According to PBE, the neutral In_i defect in In2Al3Sb5 (Cm) (30-atom cell) has a maximum host-atom displacement of 0.315 Å.

According to PBEsol, the neutral N_i defect in WMoSi4 (Cmme) (36-atom cell) has a maximum host-atom displacement of 0.220 Å.

At the PBE level, the neutral F_i defect in α-BiB3O6 (30-atom cell) shows a maximum host-atom displacement of 0.376 Å.

According to PBE, a neutral Cu interstitial in GeSi2 (C2/m) (36-atom cell) has a maximum host-atom displacement of 0.074 Å.

At the PBEsol level, the neutral N_i defect in YSc2N3 (P-3m1) (24-atom cell) shows a maximum host-atom displacement of 0.584 Å.

At the PBE level, the neutral H_i defect in SrGa2H2 (P-3m1) (30-atom cell) shows a maximum host-atom displacement of 0.379 Å.

At the PBE level, the neutral V_Ga defect (next to 1 N) in Ga2Al2N3As (P3m1) (32-atom cell) shows a maximum host-atom displacement of 0.360 Å.

According to PBE, the neutral Cu_i defect in InAl5N6 (Cm) (36-atom cell) has a maximum host-atom displacement of 0.184 Å.

At the PBEsol level, the neutral Si_i defect in HfGeSi4N8 (I-4) (28-atom cell) shows a maximum host-atom displacement of 1.067 Å.

According to PBE, the neutral O_i defect in Ge3SiO8 (Cmmm) (24-atom cell) has a maximum host-atom displacement of 0.685 Å.

According to PBE, the neutral N_i defect in TaNbN2 (Imm2) (32-atom cell) has a maximum host-atom displacement of 0.635 Å.

According to r²SCAN, the neutral H_i defect in TaNbCo6 (P-6m2) (24-atom cell) has a maximum host-atom displacement of 0.033 Å.

According to PBE, the neutral Mg_i defect in Mg2HgZn2Te5 (Cm) (30-atom cell) has a maximum host-atom displacement of 1.949 Å.

At the PBE level, the neutral Al_i defect in InAlPAs (R3m) (28-atom cell) shows a maximum host-atom displacement of 0.519 Å.

At the r²SCAN level, the neutral V_N defect (next to 1 B) in AlBN2 (R3m) (28-atom cell) shows a maximum host-atom displacement of 0.553 Å.

At the PBEsol level, the neutral C_i defect in hexagonal RhB (32-atom cell) shows a maximum host-atom displacement of 0.319 Å.

According to PBEsol, the neutral Li_i defect in alpha-quartz SiO2 (P3121) (27-atom cell) has a maximum host-atom displacement of 0.180 Å.

According to r²SCAN, a neutral Li interstitial in Sn6GeSi5 (P1) (24-atom cell) has a maximum host-atom displacement of 0.095 Å.

At the LDA level, the neutral O_i defect in WMo3N4 (P-3m1) (32-atom cell) shows a maximum host-atom displacement of 0.743 Å.

According to PBE, the neutral Mg_i defect in MgRuSn4 (I4/mcm) (24-atom cell) has a maximum host-atom displacement of 0.239 Å.

According to PBEsol, a neutral B interstitial in NiH (Fm-3m) (32-atom cell) has a maximum host-atom displacement of 1.621 Å.

At the r²SCAN level, the neutral O_i defect in SnSiO4 (Pc) (24-atom cell) (remark: doubtful) shows a maximum host-atom displacement of 0.763 Å.

According to PBE, the neutral O_i defect in ferroelectric LiNbO3 (40-atom cell) has a maximum host-atom displacement of 0.718 Å.

At the PBE level, the neutral Cu_i defect in GaBP2 (R3m) (under +1% of biaxial strain in the (0001) plane ({111} on the underlying cubic axes), 28-atom cell) shows a maximum host-atom displacement of 0.477 Å.